Calculated properties

| Formula | System | Method | Effective volume of one added copper atom [Å3] | Change in total magnetic moment of the cell on adding one Cu atom [Bohr magnetons] |
|---|---|---|---|---|
| cinnabar HgTe | Cu interstitial defect | r2SCAN+rVV10 | -4.8 | 0.00 |